Simulation summary

We ran r2SCAN+rVV10 on BiTaBr$_2$F$_6$ (C2) and found that its density is 5.95 g/cm³ and its energy above competing phases is 23 meV/atom. We ran r2SCAN meta-GGA on YIr$_2$ (P6$_3$/mmc) and found that its root-mean-square Fermi velocity is 3.19 10⁵ m/s.